First-principles data

We ran r2SCAN meta-GGA on trigonal Li13Zn11N12 [P3m1, trigonal] and found that its net spin moment is 0.00 μ_B/atom. We ran DFT (PBEsol) on cubic CsInF3 [Fm-3m, cubic] and found that its net spin moment is 0.00 μ_B/atom.